{"compound": "WCo5P3", "space_group": "Amm2", "method": "r2SCAN with spin-orbit coupling in second variation", "orbital moment m_L of the most magnetic atom calculated with r²SCAN [μ_B]": 0.056}